Simulation summary

Q: What does DFT-r2SCAN give for TiNb15Co16Ge12Si4 (Pm)?
A: The ρ is 8.49 g/cm³, the energy above the lowest-energy combination of other phases is 65 meV/atom, the cohesive energy (E_coh) is 5.54 eV atom⁻¹ and the N(EF) is 0.26 per eV per atom.